{"compound": "TaW2MoSe8", "space_group": "P-6m2", "method": "PBE+D3(BJ)", "ρ [g/cm3]": 8.745, "mean nearest-neighbor separation [Å]": 2.549, "a-axis lattice constant [Å]": 3.317, "unit-cell edge length c [Å]": 25.43, "average nearest-neighbor distance at the 6-coordinate Ta site [Å]": 2.574}
{"compound": "wurtzite AlN", "space_group": "P63mc", "experimental value": "band gap = 6.2 eV (2H, direct)", "method": "HSE06 hybrid DFT", "calculated band gap [eV]": 5.73}